OH-terminated α-cristobalite SiO₂(101) with 4.9 single Si-OH groups per nm², band of the bend of CH bonded to two C and Hf (mixed with the C-C stretch of CH bonded to two C and Hf; umbrella of CH3 bonded to N; the highest in wavenumber of 6 such; 3 modes per cell) at the reacting site before the step O-Hf(C5H5)(NMe2)(OH)* + H2O → O-Hf(C5H5)(OH)2* + HNMe2 (earlier: HfCp(NMe2)3 binds at O-H and loses NMe2 as HNMe2, then H2O replaces the grafted group's NMe2 with OH, releasing HNMe2), 1.6 nm² cell; rev-vdW-DF2 (remark: such values missed their lab check in r2SCAN+rVV10); intensity-weighted mean harmonic frequency 1423 cm-1